| compound | symmetry | case | functional | remark | surface formation energy [J m⁻²] |
|---|---|---|---|---|---|
| Mg₄Pt₂PdAg(112̄0) | R3̄m | 6.7 Å thick film | r2SCAN | - | 1.18 |
| Sc₂Ti₂Sn₂N(001) | I4/mmm | 14.7 Å thick film | PBEsol | - | 0.77 |
| GaF₃(101̄0) | R3̄c | 5.8 Å thick film | HSE06 | - | 0.67 |
| TiPt₇(100) | I4/mmm | 7.8 Å thick film | MACE-MPA-0 (machine-learned potential) | - | 2.11 |
| YScAsTe(112̄0) | R3m | 6.0 Å thick film | r²SCAN+D3(BJ)-ATM | - | 1.24 |
| CsPbBiCl₆(112̄0) | P312 | 14.6 Å thick film | PET-OMat-S (machine-learned potential) | - | 0.15 |
| AgCoF₄(010) | Cmmm | 10.9 Å thick film | PBEsol+U | not the ground state | 0.26 |
| SrCu₂Se₂(112̄0) | P3̄m1 | 6.2 Å thick film | HSE06 | - | 0.41 |
| VP₄(001) | C2/m | 14.6 Å thick film | PBEsol | - | 1.55 |
| ordered In₀.₈Al₀.₂As₀.₄Sb₀.₆(100) | Imm2 | 4.4 Å thick film | PBEsol | - | 0.43 |
| Ag₂Al(100) | C2/c | 14.2 Å thick film | r²SCAN+D3(BJ) | doubtful: it includes the strain energy of another functional's geometry | 1.42 |
| Ni₂Si(100) | P4/nmm | 11.9 Å thick film | HSE03 | doubtful: it includes the strain energy of another functional's geometry | 1.95 |
| Ti₄NiZn(101) | P4/mmm | 11.4 Å thick film | PBEsol | - | 2.27 |
| MgTaRuIr(110) | F4̄3m | 11.0 Å thick film | r²SCAN+D3(BJ)-ATM+SOC | doubtful: it includes the strain energy of another functional's geometry | 2.91 |
| CaY₂Te₃(112̄0) | P3̄m1 | 6.5 Å thick film | HSE06 | doubtful: it includes the strain energy of another functional's geometry | 0.71 |
| ScAu8Ag2 | C2/m | (100) surface, 7.1 Å film | HSE06 | doubtful: it includes the strain energy of another functional's geometry | 0.96 |
| W₃Cr₂(110) | P4/mmm | 6.4 Å thick film | r2SCAN | - | 3.55 |
| Y3AgZn2 | P4/mmm | (110) surface, 10.0 Å film | HISS | doubtful: it includes the strain energy of another functional's geometry | 1.18 |
| AuAl₈(001) | I4/mmm | 8.0 Å thick film | r2SCAN | - | 1.08 |
| Zr3CoSi2 | Pnma | (100) surface, 10.5 Å film | r2SCAN | - | 1.85 |
| WRhPtNi(100) | I4̄m2 | 5.7 Å thick film | r2SCAN | - | 2.98 |
| In2SnTeO8 | Cmmm | (010) surface, 3.5 Å film | r2SCAN | - | 0.86 |
| Y₃Sc₂InN₆(100) | C2/m | 10.0 Å thick film | LDA | doubtful: it includes the strain energy of another functional's geometry | 2.57 |
| SrCuPtGe2 | I-4m2 | (100) surface, 10.7 Å film | PET-OMAD-S (machine-learned potential) | - | 0.90 |